Computed values

r2SCAN run on am-InGaZnO₄, O atom (bonded to 3 In and 1 Ga at 1.91 to 2.34 Å), defect-free, quenched sample 8 (remark: such values missed their lab check; a learned potential made the glass) finished: ¹⁷O QCC (C_Q) = 3.43 MHz, quadrupolar asymmetry = 0.10